| compound | space group | case | functional | remark | formation energy [eV/atom] |
|---|---|---|---|---|---|
| DyMnZn4 | Pmma, No. 51 | - | DFT (PBE) | - | -0.1 |
| WTeSe | - | sheet | rev-vdW-DF2 | - | -0.2 |
| Mg2BrCl3 | C2/m | - | MACE-MPA-0+D3(BJ) (machine-learned potential) | - | -2.0 |
| ZnCd5Te6 | P31m, No. 157 | - | SCAN | doubtful: it includes the strain energy of another functional's geometry | -0.5 |
| SnGeO2 | P4/nmm, No. 129 | - | DFT (LDA) | - | -1.3 |
| YAlN2 | P4/mmm, No. 123 | - | LAK | - | -1.1 |
| ZrHfN2 | P4/mmm | - | DFT (r2SCAN) | - | -1.9 |
| GaAlP2 | P3m1, No. 156 | - | PET-MAD-S 1.6 (machine-learned potential) | - | -0.6 |